Task: estimate the optB88-vdW result for a neutral Ir antisite on the Al site (Ir_Al) (11-fold site) in HfIrAl5 [P4/mmm] (56-atom cell).
Answer: electronic density of states near the Fermi level (within about 0.4 eV) 0.320 states/eV per atom

Task: estimate the HSE06 result for Ga2SnBi2 [I4/mmm].
Answer: electronic density of states near the Fermi level (within about 0.2 eV) 0.387 states/eV per atom

Q: What does HSE03 give for the (1 0 1) rutile VO2 surface [P4_2/mnm] (9.5 Å film) (remark: doubtful: it includes the strain energy of another functional's geometry)?
A: The surface energy per unit area is 0.86 J/m^2.

Q: What does PBEsol give for As replacing Se (As_Se) in CdHgSe2 [I-42d] (1 in 16)?
A: The computed HOMO-LUMO energy gap ΔEHL is 0.000 eV.

Q: What does HSE06 give for a neutral In vacancy (site 4 of 5) in In5AlN5As [P3m1] (36-atom cell, from the pure elements) (remark: doubtful: it includes the strain energy of another functional's geometry)?
A: The formation enthalpy is -0.53 eV.

Task: estimate the r2SCAN result for Hf2Cu2SnSiAs2 [P-4m2].
Answer: volume per atom 17.0 Å³ per atom

Q: What does r2SCAN give for the neutral B interstitial (B_i) in Cr4BiSe8 [R-3m] (26-atom cell)?
A: The electronic density of states near the Fermi level (within about 0.4 eV) is 0.256 states/eV per atom, the spin polarisation in the vicinity of the Fermi level is 57.71 %, the net spin magnetization integrated over the cell is 23.36 μB and the max. atomic spin moment ms is 3.248 μB.

Q: What does r2SCAN give for CdHgSSe [Pm]?
A: The a-axis lattice constant is 6.954 angstrom, the unit cell dimension b is 4.267 angstrom and the unit-cell edge length c is 7.391 angstrom.

Q: What does HSE06 give for the (10-10) Y2RuIn3 surface [P6_3/mmc] (5.0 Å film)?
A: The electronic density of states near the Fermi level (within about 0.2 eV) is 0.560 states/eV per atom.

Q: What does r2SCAN give for the (010) surface of Cd5S2Se2Te [Cm] (4.3 Å film)?
A: The electron affinity is 3.60 eV.

Task: estimate the r2SCAN result for K replacing Ba (K_Ba) in BaZrO3 [Imma] (1 in 8) (remark: doubtful: it includes the strain energy of another functional's geometry).
Answer: substitutional energy 4.58 eV

Task: estimate the PET-OMat-S (machine-learned potential) result for Bi replacing Au (Bi_Au) in Au3Cu [Pm-3m] (1 in 24).
Answer: substitutional energy 0.79 eV

Task: estimate the LDA result for the (0 1 0) MgCdSSe surface [Cm] (10.4 Å film) (remark: doubtful: it includes the strain energy of another functional's geometry).
Answer: surface energy per unit area 0.50 J/m^2

Task: estimate the r2SCAN result for In substituting for Sn in Zr5Pb3Sn [P63/mcm] (1 in 4).
Answer: substitutional energy 0.39 eV

Q: What does PBEsol give for the (1 1 0) Pd8Au2Te surface [C2/m] (11.6 Å film)?
A: The computed electronic band gap is 0.00 eV.

Task: estimate the PBEsol result for Mg2Y3 [P4/mmm].
Answer: C33 49.80 GPa, C44 38.93 GPa, νH 0.279, longitudinal wave velocity of the polycrystalline aggregate 4.333 km s⁻¹, shear sound speed (polycrystalline) 2.397 km s⁻¹ and elastic-constant Debye temperature TD 263.4 K